crystal, symmetry, functional, remark, Hf₃S₅Te–Zr₃S₅Te mixing energy (R3 endmembers as reference) [meV/atom]
HfZr₂S₅Te, "P1, No. 1", CAM-B3LYP, doubtful: it includes the strain energy of another functional's geometry, 0.280